Calculated properties

We ran DFT-LDA on C5H5ClIAs (P21/m) (remark: doubtful: it includes the strain energy of another functional's geometry) and found that its energy of formation is 0.06 eV per atom.
When Ta4VC4 (I4/m) is calculated with DFT (r2SCAN), the energy of formation is -0.71 eV per atom.
We ran DFT (PBEsol) on TaGeAs (P4/nmm) and found that its energy of formation is -0.42 eV per atom.
When TiTa2Mo4 (C2/m) is calculated with DFT (PBEsol), the energy of formation is -0.10 eV per atom.
When C16H22Br6F2N2Sn (P-1) is calculated with rVV10, the energy of formation is -0.38 eV per atom.
We ran vdW-DF-cx on MoSn3S4Se4 (Pm) (remark: doubtful: it includes the strain energy of another functional's geometry) and found that its energy of formation is -0.49 eV per atom.
We ran SevenNet-0 (machine-learned potential) on TiMnCo4Sn2 (P4/nmm) and found that its energy of formation is -0.25 eV per atom.
We ran hybrid DFT (HSE06) on potassium hexafluorogallate (K3GaF6) (I4/m) and found that its energy of formation is -2.93 eV per atom.
When Os4Au5 (I4/mmm) is calculated with r2SCAN+rVV10, the energy of formation is 0.52 eV per atom.
When InGa4N3Bi2 (R3m) is calculated with DFT (r2SCAN), the energy of formation is -0.04 eV per atom.
We ran MACE-MPA-0 (machine-learned potential) on Ca3Hg3As2Sb (P-62m) and found that its energy of formation is -0.60 eV per atom.
We ran DFT (r2SCAN) on Sr2PdPt5Al4 (Cmmm) and found that its energy of formation is -1.08 eV per atom.
When Pb4Se3Te (R3m) is calculated with r2SCAN+rVV10 (remark: doubtful: it includes the strain energy of another functional's geometry), the energy of formation is -0.39 eV per atom.
We ran AM05 on V2S3 (R-3c) (remark: doubtful: it includes the strain energy of another functional's geometry) and found that its energy of formation is -1.00 eV per atom.
When Co2PdGeSi2 (P4/mmm) is calculated with RPA@PBEsol (remark: doubtful: it includes the strain energy of another functional's geometry), the energy of formation is -0.12 eV per atom.
When ZrSi5CGe5 (P3m1) is calculated with PET-OMat-S (machine-learned potential), the energy of formation is 0.27 eV per atom.